a-SiO2 with an OH site density of 4.1 sites/nm², reaction [C4H9O3P]H* + Hf(MeCp)2Me(OMe) → [C4H9O3P]Hf(MeCp)2(OMe)* + CH4 (Hf(MeCp)2Me(OMe) = methoxo(methyl)bis(methylcyclopentadienyl)hafnium) at a full inhibitor layer of butylphosphonic acid (bound by BuPO3H2 + OH* → PC4H10O3* + H2O; 3.4 per nm²), cell footprint 1.45 nm², gas pressure set to 10 Pa | transition-state theory on optB88-vdW//r2SCAN+rVV10 (remark: not checked against measurements; a spectator ligand has slipped on or left its metal; one patch of a glass that a learned potential made; the separated products may be too high; the slab has a lower form; with estimated vibrations) | Arrhenius activation energy of desorption of the gaseous product (250 °C): 0.97 eV | log10 of the rate constant of desorption of the gaseous product in s⁻¹ (250 °C): 5.3